SevenNet-l3i5 (machine-learned potential) predicts that CaLaAlO4 in I4mm has a C44 of 89.17 GPa, a polycrystalline Poisson's ratio ν (Hill average) of 0.293, an aggregate compressional wave velocity VP of 6.980 km/s, a transverse sound velocity vt of the polycrystalline aggregate of 3.776 km/s and a θD from the mean sound velocity of 543.1 K.
In the lab, K (Im-3m) shows a C44 of 1.9 GPa (bcc, 298 K), a Poisson's ratio of 0.35 (bcc, polycrystal, derived from measured elastic moduli), a longitudinal speed of sound of 2.23 km/s (298 K), a transverse speed of sound of 1230 m/s (at 12 MHz) and a Debye temperature of 100 K. optB88-vdW gives K in Im-3m a C44 of 3.62 GPa, a polycrystalline Poisson's ratio ν (Hill average) of 0.332, an aggregate compressional wave velocity VP of 3.126 km/s, a transverse sound velocity vt of the polycrystalline aggregate of 1.567 km/s and a θD from the mean sound velocity of 132.3 K.
PBEsol gives Cu2ScAlO4 in P-3m1 a C44 of 25.91 GPa, a transverse sound velocity vt of the polycrystalline aggregate of 3.415 km/s and a θD from the mean sound velocity of 509.2 K.
LDA predicts that LaSe in Fm-3m (in the LaS lattice) has a C44 of 10.51 GPa and a polycrystalline Poisson's ratio ν (Hill average) of 0.356.
SevenNet-l3i5 (machine-learned potential) predicts that chalcopyrite MgSiAs2 has a C44 of 28.77 GPa, a polycrystalline Poisson's ratio ν (Hill average) of 0.344, an aggregate compressional wave velocity VP of 4.940 km/s, a transverse sound velocity vt of the polycrystalline aggregate of 2.410 km/s and a θD from the mean sound velocity of 279.1 K.
MACE-MPA-0 (machine-learned potential) gives Ba6GaN5 in P63/mcm a C44 of 10.09 GPa and a polycrystalline Poisson's ratio ν (Hill average) of 0.343.
vdW-DF-C09 predicts that Cs2HgSe in Fm-3m has a C44 of 20.84 GPa, a polycrystalline Poisson's ratio ν (Hill average) of 0.310, an aggregate compressional wave velocity VP of 2.493 km/s, a transverse sound velocity vt of the polycrystalline aggregate of 1.309 km/s and a θD from the mean sound velocity of 132.0 K.
PBE predicts that Cd2STe in R3m has a C44 of 11.92 GPa, a polycrystalline Poisson's ratio ν (Hill average) of 0.348, an aggregate compressional wave velocity VP of 3.437 km/s, a transverse sound velocity vt of the polycrystalline aggregate of 1.661 km/s and a θD from the mean sound velocity of 177.0 K.
PET-OMat-S+D3(BJ) (machine-learned potential) predicts that InGa3P4 in P-4m2 has a C44 of 54.29 GPa, a polycrystalline Poisson's ratio ν (Hill average) of 0.266, an empirically estimated Vickers hardness of 6.358 GPa, an aggregate compressional wave velocity VP of 5.523 km/s, a transverse sound velocity vt of the polycrystalline aggregate of 3.117 km/s and a θD from the mean sound velocity of 371.5 K.
MACE-MPA-0 (machine-learned potential) gives ScInGa2O6 in R3 a C44 of 69.90 GPa, a polycrystalline Poisson's ratio ν (Hill average) of 0.319, an aggregate compressional wave velocity VP of 6.845 km/s, a transverse sound velocity vt of the polycrystalline aggregate of 3.531 km/s and a θD from the mean sound velocity of 525.1 K.
When VC (Fm-3m) is measured, the Poisson's ratio is 0.22 (cubic). SCAN predicts that rock-salt VC in Fm-3m has a C44 of 242.9 GPa, a polycrystalline Poisson's ratio ν (Hill average) of 0.207, an aggregate compressional wave velocity VP of 10.63 km/s, a transverse sound velocity vt of the polycrystalline aggregate of 6.464 km/s and a θD from the mean sound velocity of 1026 K.
MACE-MPA-0 (machine-learned potential) predicts that RhCuAl4 in P4/mmm has a C44 of 48.80 GPa.